Simulation summary

With DFT (PBE), we obtain for Zr2HfO6 [Immm] a computed Eg (direct) of 3.673 eV.
With GLLB-SC, we obtain for wurtzite gallium mononitride [P63mc] (+2% biaxial strain parallel to (0001)) a harmonic average of the effective mass of holes over crystal directions of 0.412 m0. Experimentally, unstrained GaN (P63mc) has a hole mass of 0.6 m_e (density-of-states).
Calculations on wurtzite gallium monoarsenide [P63mc] (uniaxial strain ∥ [11-20]: +1.2%) with PET-OMAD-S (machine-learned potential) yield a lowest q = 0 optical phonon frequency ν_opt (minus sign if imaginary) of 52.46 1/cm.
Calculations on La2TiRuO6 [P4/mmm] (at 8 GPa) with SevenNet-l3i5 (machine-learned potential) yield a volume of 12.1 Å³/atom.